Calculated properties

Compound; Space group; System; Method; Remark; Result
Ga2 In1 Y5; I4/mcm; neutral point defect Vac_Y (4-fold site), 32 atoms per supercell; PBEsol; doubtful: it relaxed to a cell whose proportions differ from the given one's by over 8%; density of states within about 0.4 eV of the Fermi energy 1.005 states/eV per atom
Hf3 Pt3 Ti2; P63/mcm; neutral point defect Hf_i, 32-atom cell, chemical potentials of the pure elements; PET-OMat-S (machine-learned potential); -; defect formation energy 2.85 eV